First-principles data

With r2SCAN, we obtain for SnGe4O9 in C2, monoclinic a distance to the next valence band of 0.73 eV.
Calculations on CdCsP in P4/nmm, tetragonal with r2SCAN+rVV10 yield a distance to the next valence band of 0.00 eV.
With r2SCAN, we obtain for Ga2HgSeS3 in P1, triclinic a distance to the next valence band of 0.02 eV.
Calculations on SnTl2As2Se6 in P-3, trigonal with r2SCAN+rVV10 yield a distance to the next valence band of 0.07 eV.
Calculations on C17H14Cl2N2O2 in P-1, triclinic with r2SCAN+rVV10 yield a distance to the next valence band of 0.49 eV.
Calculations on NbTi2La2RbO10 in P4mm, tetragonal with r2SCAN yield a distance to the next valence band of 0.00 eV.
Calculations on Sc2BrCl2 in C2/m with r2SCAN+rVV10 yield a distance to the next valence band of 0.20 eV.
Calculations on Sn3BrF5 in P21/c, monoclinic with r2SCAN yield a distance to the next valence band of 0.00 eV.
Calculations on Al2BeS4 in I-42m, tetragonal with r2SCAN yield a distance to the next valence band of 0.00 eV.
Calculations on Ti2ZrCaO7 in C2, monoclinic with r2SCAN yield a distance to the next valence band of 0.20 eV.
Calculations on Lu6SeO12 in R-3, rhombohedral with r2SCAN yield a distance to the next valence band of 0.00 eV.
With r2SCAN, we obtain for ZnRaAsF in P4/nmm, tetragonal a distance to the next valence band of 0.00 eV.
Calculations on Sr3CaN2Cl2 in Cm with r2SCAN yield a distance to the next valence band of 0.01 eV.
With r2SCAN, we obtain for Ho3PON4 in I4/mcm a distance to the next valence band of 0.74 eV.
Calculations on C12H6O4S2 in P21/c with r2SCAN+rVV10 yield a distance to the next valence band of 0.00 eV.
Calculations on CdHgMg2Se4 in I-42m, tetragonal with r2SCAN+rVV10 yield a distance to the next valence band of 0.00 eV.
Calculations on GaGeBr5 in Cc, monoclinic with r2SCAN+rVV10 yield a distance to the next valence band of 0.36 eV.
With r2SCAN+rVV10, we obtain for C2H10Br2N4OS2 in P2/c, monoclinic a distance to the next valence band of 0.00 eV.
Calculations on Nb3Sr2LiO10 in C2, monoclinic with r2SCAN yield a distance to the next valence band of 0.00 eV.
With r2SCAN, we obtain for MgLiCl3 in C2/m, monoclinic a distance to the next valence band of 0.01 eV.
Calculations on AcTlNa2Br6 in R3, rhombohedral with r2SCAN+rVV10 yield a distance to the next valence band of 0.60 eV.
With r2SCAN+rVV10, we obtain for TlLi2SbBr6 in R-3, rhombohedral a distance to the next valence band of 1.32 eV.
Calculations on C5H12ClN3O2 in P21, monoclinic with r2SCAN+rVV10 yield a distance to the next valence band of 0.00 eV.
Calculations on KF in Fm-3m, cubic with r2SCAN yield a distance to the next valence band of 0.00 eV.
With r2SCAN+rVV10, we obtain for C18H30N4S2 in P-1 a distance to the next valence band of 0.14 eV.
With r2SCAN, we obtain for WCa2O5 in P21/c, monoclinic a distance to the next valence band of 0.00 eV.
With r2SCAN+rVV10, we obtain for InYK2Cl6 in R3, rhombohedral a distance to the next valence band of 1.76 eV.
With r2SCAN+rVV10, we obtain for Bi2AcK3S6 in C2/m, monoclinic a distance to the next valence band of 0.06 eV.
With r2SCAN, we obtain for In3Tl2RbF12 in R-3m, rhombohedral a distance to the next valence band of 0.01 eV.
Calculations on Mg2SeS in I-42d with r2SCAN yield a distance to the next valence band of 0.00 eV.
With r2SCAN, we obtain for La2BaF8 in P4/mmm, tetragonal a distance to the next valence band of 0.17 eV.
With r2SCAN, we obtain for Na5AlP2O8F2 in P-3, trigonal a distance to the next valence band of 0.01 eV.